With DFT (r2SCAN), we obtain for ordered La$_{2}$AgIn$_{0.5}$Al$_{0.5}$ (R$\bar{3}$m, no. 166) a magnetization M of 0.1 μ_B/atom.
Calculations on RuCoCaGe$_{2}$ (I$\bar{4}$m2, no. 119) with DFT (r2SCAN) (remark: metallic, and in good metals electrons carry most of the heat) yield an electronic thermal conductivity LσT at 300 K (Wiedemann–Franz) of 26 W/(m K), a Pugh's ratio B/G of 1.86, a speed of longitudinal sound waves of 5.17 km s⁻¹, a v$_{t}$ of 2.89 km s⁻¹, a mean acoustic wave velocity of 3.22 km s⁻¹, a θ$_{Debye}$ of 372 K and a minimum lattice thermal conductivity of 0.92 W/(m K).
With DFT (r2SCAN), we obtain for Ta2MoSi2 (P4/mbm) a mean interband ε″ (800–2500 nm) of 52.
Calculations on Al$_{2}$Cu$_{4}$TiMg (P4/mmm, no. 123) with DFT (r2SCAN) yield a reflection dip wavelength λ$_{dip}$ of 510 nm and a reflectivity at the dip wavelength of 48 %.
Calculations on Sc4Ru2Cu (R-3m) with DFT (r2SCAN) yield a Ru-site V$_{zz}$ of 1.28 ×10²¹ V/m², an EFG asymmetry parameter η at the Ru site of 0.00, a Ru quadrupolar coupling constant C$_{Q}$ (absolute value) of 14.2 MHz, a highest ν$_{NQR}$(Ru) of 4.26 MHz, a Cu-site V$_{zz}$ of 0.72 ×10²¹ V/m² and an EFG asymmetry parameter η at the Cu site of 0.00.
Calculations on Cs3Cu2HgF9 (C2) with r2SCAN+U yield a formation energy from the elements of -2.3 eV/atom.
Calculations on Ga$_{3}$Cu$_{8}$Mg (P3m1, no. 156) with DFT (r2SCAN) yield a L* value of 89, a colour parameter a* of 0.00, a b* coordinate in CIELAB colour space of 6 and a CIELAB chroma C* of 6.
With r2SCAN+SOC, we obtain for C$_{8}$H$_{6}$N$_{6}$O$_{5}$ (P$\bar{1}$, no. 2) a hole-band spin splitting of 0.00 meV, a coefficient α of the SOC-induced valence-band spin splitting of 0.00 eV Å, a SOC-induced conduction-band spin splitting of 0.00 meV and a SOC-induced spin-splitting parameter α (conduction band) of 0.00 eV Å.
Calculations on C$_{19}$H$_{13}$IN$_{2}$O$_{2}$ (P2$_{1}$, no. 4) with r2SCAN+rVV10 yield an I-site V$_{zz}$ of 114 ×10²¹ V/m², an EFG asymmetry parameter η at the I site of 0.15, an I quadrupolar coupling constant C$_{Q}$ (absolute value) of 1905 MHz and a highest ν$_{NQR}$(I) of 569 MHz.
With r2SCAN+U+rVV10 shifted to the HSE06 gap, we obtain for SnMn$_{2}$KBr$_{8}$ (P$\bar{3}$, no. 147) an ordinary refractive index at 589 nm of 2.16 and an index of refraction for c-polarized light (589 nm) of 1.57.
With hybrid DFT (HSE06), we obtain for alpha1-chromium(II) diphosphate a calculated bandgap of 4.2 eV.
With r2SCAN+rVV10, we obtain for Bi$_{3}$Ca$_{8}$Sb$_{3}$ (C2, no. 5) (remark: metallic, and in good metals electrons carry most of the heat) a Pugh's ratio B/G of 2.08, a speed of longitudinal sound waves of 3.63 km s⁻¹, a v$_{t}$ of 1.97 km s⁻¹, a mean acoustic wave velocity of 2.19 km s⁻¹, a θ$_{Debye}$ of 209 K and a minimum lattice thermal conductivity of 0.43 W/(m K).
Calculations on ordered Ca$_{3}$Sb$_{1.5}$P$_{0.5}$ (P2$_{1}$/c, no. 14) with r2SCAN+rVV10 yield a C$_{44}$ of 18.2 GPa, a C$_{55}$ of 11.4 GPa, a C$_{66}$ of 20.3 GPa, a C$_{15}$ of -1.0 GPa, a C$_{25}$ of -4.2 GPa and a C$_{35}$ of 2.0 GPa.
With DFT (r2SCAN), we obtain for Cr$_{2}$AcRbO$_{8}$ (P$\bar{3}$m1, no. 164) a m$_{e}$* (DOS) of 5.1 m₀, a N$_{C}$ (300 K) of 2.9e+20 cm⁻³, a spacing of the two lowest CBs of 0.00 eV, a hole effective mass m$_{p}$* of 4.5 m₀, a density-of-states mass m$_{d}$* for holes of 16 m₀ and a N$_{v}$ at 300 K of 1.6e+21 cm⁻³.
With r2SCAN+rVV10 shifted to the HSE06 gap, we obtain for Li2Ba2AsP (P-6m2) a calculated energy difference ΔE (absorption onset minus band gap) of 0.04 eV, a direct optical absorption onset E$_{onset}$ at 10 μm⁻¹ of 2.23 eV, a 589 nm absorption coefficient due to k-conserving transitions of 4.2 per μm and a theoretical maximum power conversion efficiency of a 0.5 μm thick solar cell from direct absorption of 28.2 %.
With DFT (r2SCAN), we obtain for Y2Ru3Al (R-3m) an Y-site V$_{zz}$ of 0.00 ×10²¹ V/m², a Ru-site V$_{zz}$ of -6.74 ×10²¹ V/m², an EFG asymmetry parameter η at the Ru site of 0.95, a Ru quadrupolar coupling constant C$_{Q}$ (absolute value) of 74.9 MHz, a highest ν$_{NQR}$(Ru) of 20.0 MHz and an Al-site V$_{zz}$ of -2.52 ×10²¹ V/m².